Within r2SCAN+D3(BJ), a 2D sheet of GaAgP2S6 in C2 (thickness 1 layer) is found to have a cleaving energy of 0.30 J/m^2. Within DFT (LDA), the (001) A15 Mo surface (5.6 Å thick) (remark: doubtful: it includes the strain energy of another functional's geometry) is found to have a surface energy per unit area of 3.40 J/m^2. Experiment gives Mo (phase not stated) a mean surface energy of 1.96 J/m² (at the melting point). V substituting for Ta in a sheet of Hf2TaS3Se3 (14.3% V) was studied in DFT-PBEsol, where its mean density of states in a window of roughly ±0.4 eV centred on EF equals 0.371 states/eV per atom, its spin polarization near the Fermi level equals 8.70 %, its net spin magnetisation per cell equals 2.05 μ_B and its maximum atom-resolved spin moment equals 1.630 μ_B. YInO3 in Pnma was studied in DFT-r2SCAN, where its heat of formation equals -2.82 eV atom⁻¹.